Computed values

calcium copper zinc oxide (Ca₉Cu₂Zn₄O₁₄) (space group C2/m) by HSE06 -> net magnetization 0.00 Bohr magnetons per atom
L12 Ni₃Sn (space group Pm3̄m) by r²SCAN -> net magnetization 0.00 Bohr magnetons per atom